Simulation summary

Ti2MoGe2Si4 [C222], (001) surface, 13.1 Å film / r2SCAN / work function: 3.74 eV